Simulation summary

Ba3AsP2 (P-62m, #189) was studied in r²SCAN+rVV10, where its heat of formation equals -1.25 eV per atom. BaCa2ZnF8 (P-1, #2) was studied in r²SCAN shifted to the HSE06 gap, where its refractive index at 589 nm in a direction 25° from the a axis equals 1.48, its n (λ = 589 nm, E at 28° to b) equals 1.48 and its refractive index at 589 nm at 15° to the c axis equals 1.49. Ba2SrB2S6 (C2/m, #12) was studied in r²SCAN+rVV10, where its C46 equals 5.5 GPa. Within r²SCAN+rVV10, USbS4 (C2/m, #12) is found to have an electron effective mass at 14° from the c axis of 5.1 mₑ, a m_e* along b of 11 mₑ and an electron effective mass m* along a direction tilted 14° from the reciprocal axis a* of 16 mₑ. Within r²SCAN+rVV10, GdDyH2Br4 (P-6m2) is found to have a net magnetisation (Dy-4f moments not included) of 0.00 μB per formula unit. Within r²SCAN, Sr2Cu2S3 (C2/m, #12) is found to have a Cu 3d electron count per atom (filled states) of 9.8, a centre of gravity of the occupied Cu 3d states with respect to the top of the valence band of -2.01 eV, a S 3p electron count per atom (filled states) of 5.3 and a centre of gravity of the occupied S 3p states with respect to the top of the valence band of -3.27 eV. Within r²SCAN, Hf2ZrCo2Si3 (Cmcm, #63) is found to have a magnitude of the Zr quadrupole coupling constant of 17.2 MHz, a maximum zirconium nuclear quadrupole resonance (NQR) frequency of 4.67 MHz, an electric field gradient V_zz at Co of 3.21 ×10²¹ V/m², an EFG asymmetry (Co) of 0.72, a magnitude of the Co quadrupole coupling constant of 32.6 MHz and a maximum cobalt nuclear quadrupole resonance (NQR) frequency of 6.59 MHz. MgZn2-type PrOs2 was studied in r²SCAN, where its Pr 5d electron count per atom (filled states) equals 2.4, its barycentre of the filled part of the Pr 5d band referenced to the Fermi energy equals -2.69 eV, its Os 5d electron count per atom (filled states) equals 6.9 and its barycentre of the filled part of the Os 5d band referenced to the Fermi energy equals -2.72 eV. InICl2 (P-1, #2) was studied in r²SCAN+rVV10, where its In–Cl nearest-neighbor distance equals 2.55 angstrom and its In–I nearest-neighbor distance equals 2.87 angstrom. Within r²SCAN+U+rVV10, TiI2Cl (Amm2, #38) is found to have a formation energy relative to the convex hull of 36 meV/atom, a mass density of 4.11 g/cm3 and a spin-orbit-corrected formation energy per atom of -1.211 eV per atom. sodium tetrathiovanadate (P-42_1c, #114) was studied in r²SCAN shifted to the HSE06 gap, where its calculated absorption onset energy minus bandgap equals 0.08 eV, its photon energy hν at the 10 per micron onset of direct absorption equals 2.71 eV, its direct optical absorption coefficient α at λ = 589 nm equals 0.00 per μm and its theoretical maximum power conversion efficiency of a 0.5 μm thick solar cell from direct absorption equals 11.0 %. Within r²SCAN, Y2Zr2GaSb (I4mm, #107) is found to have a heat of formation of -0.72 eV per atom. Within r²SCAN, Y4Si3S12 (R3c, #161) is found to have a mean Bader charge on yttrium atoms of 2.08 e, a mean Bader charge on silicon atoms of 2.71 e and a mean Bader charge on sulfur atoms of -1.37 e. LaIrAs2 (Cmcm) was studied in r²SCAN, where its PDOS(E_F) of lanthanum 5d orbitals per eV per atom of La equals 0.24, its PDOS(E_F) of lanthanum 4f orbitals per eV per atom of La equals 0.094, its PDOS(E_F) of iridium 5d orbitals per eV per atom of Ir equals 0.31, its PDOS(E_F) of arsenic 4s orbitals per eV per atom of As equals 0.030 and its PDOS(E_F) of arsenic 4p orbitals per eV per atom of As equals 0.21. Within r²SCAN, Ni2ZnGa2 (P-3m1) is found to have a Drude plasma frequency of 6.13 eV, a √⟨v_F²⟩ of 7.27 ×10⁵ m/s, a ρλ of 9.62 ×10⁻¹⁶ Ω m², a smallest intraband plasma frequency of 5.64 eV, a max. plasma freq. of 6.36 eV and a ρλ product along the best axis of 8.84 ×10⁻¹⁶ Ω m². CsRh(HF2)F4 (P-1) was studied in r²SCAN, where its mean Cs Bader volume equals 36.1 Å^3, its mean Rh Bader volume equals 10.6 Å^3, its mean H Bader volume equals 0.8 Å^3 and its mean F Bader volume equals 15.5 Å^3. Within r²SCAN+rVV10, Tl2USnTe4 (P2/m, #10) is found to have a conduction-band density-of-states effective mass of 6.4 mₑ, a N_C (300 K) of 4.1e+20 cm^-3, an E(next same-spin CB) − E(lowest CB) of 0.19 eV, an effective mass (holes) of 0.34 mₑ, a hole density-of-states effective mass of 0.50 mₑ and a N_V (300 K) of 9e+18 cm^-3. La2YAu2 (P4/mbm, #127) was studied in r²SCAN, where its mean Bader charge on lanthanum atoms equals 1.32 e, its mean Bader charge on yttrium atoms equals 0.93 e and its mean Bader charge on gold atoms equals -1.78 e. Rb3AuGe4 (Pmmn, #59) was studied in r²SCAN, where its heat of formation equals -0.32 eV per atom. Within r²SCAN, Fe3Co4Zn (P4/mmm, #123) is found to have a Drude plasma frequency of 5.83 eV, a √⟨v_F²⟩ of 4.52 ×10⁵ m/s, a ρλ of 11.8 ×10⁻¹⁶ Ω m², a smallest intraband plasma frequency of 5.77 eV, a max. plasma freq. of 5.95 eV and a ρλ product along the best axis of 11.3 ×10⁻¹⁶ Ω m². Within r²SCAN, Ba4Pt2Ag5 (P2/m, #10) is found to have an intensity reflection coefficient at 450 nm of 44 %, an intensity reflection coefficient at 550 nm of 43 %, an intensity reflection coefficient at 633 nm of 46 % and an intensity reflection coefficient at 650 nm of 46 %. Within r²SCAN, Ag3GeS4 (I-42m, #121) is found to have an Ag 4d electron count per atom (filled states) of 9.7, a barycentre of the filled part of the Ag 4d band referenced to the Fermi energy of -3.35 eV, a Ge 4s electron count per atom (filled states) of 1.2, a barycentre of the filled part of the Ge 4s band referenced to the Fermi energy of -10.39 eV, a Ge 4p electron count per atom (filled states) of 2.2 and a S 3p electron count per atom (filled states) of 4.7. Ca2Mg2CuP3 (P6_3/mmc, #194) was studied in r²SCAN shifted to the HSE06 gap, where its refractive index for 589 nm light polarised normal to the c axis equals 3.32 and its refractive index along the c axis at 589 nm equals 3.09. Within r²SCAN+rVV10, Ba2Bi4Sb (I4/mmm, #139) is found to have a Re ε_r at 633 nm wavelength of -13 and an ε_2 at 633 nm of 7.1. C16H16BrNO4 (Cc, #9) was studied in r²SCAN+rVV10, where its electron effective mass along [001] equals 6.6 mₑ and its electron effective mass perpendicular to the bc plane equals 20 mₑ. Sr2Ir4SnSb3 (P-4m2, #115) was studied in r²SCAN, where its unscreened free-electron (Drude) plasma energy equals 3.47 eV, its minimum Drude plasma frequency over polarization directions equals 1.86 eV, its lowest-energy plasmon equals 15.96 eV, its −Re(ε)/Im(ε) at a wavelength of 633 nm equals 0.16, its solar absorptance α_s (opaque) equals 44 % and its T_lum (film thickness 10 nm) equals 37 %. Cs3AuBrF (P2_1/m, #11) was studied in r²SCAN+rVV10, where its heat of formation equals -1.65 eV per atom. Within r²SCAN, ThCr2Si2-type LaCo2P2 (I4/mmm, #139) is found to have a bulk modulus K of 123 GPa. Within r²SCAN, Nb3MoMn8 (P1, #1) (remark: metallic, and in good metals electrons carry most of the heat) is found to have a Pugh's ductility index (B/G) of 1.22, a longitudinal acoustic velocity of 5.59 km s⁻¹, a transverse elastic wave velocity v_t of 3.50 km s⁻¹, a mean acoustic wave velocity of 3.85 km s⁻¹, a θ_D of 472 K and a minimum lattice thermal conductivity of 1.2 W m-1 K-1. La2US5 (Pnma, #62) was studied in r²SCAN, where its S 3p electron count per atom (filled states) equals 4.5 and its centre of gravity of the occupied S 3p states with respect to the top of the valence band equals -3.04 eV. SrLa2Te4 (Cmcm, #63) was studied in r²SCAN+rVV10, where its mean Sr Bader volume equals 21.8 Å^3, its mean La Bader volume equals 23.6 Å^3 and its mean Te Bader volume equals 49.4 Å^3. ZnNiGeO4 (P4_122, #91) was studied in r²SCAN+U, where its calculated direct gap E_g^dir equals 2.51 eV.